Computed values

Task: estimate the MACE-MPA-0 (machine-learned potential) result for a (11-20) slab of Lu2PBi (space group R-3m) (t_film = 6.0 Å).
Answer: surface energy 1.03 J/m2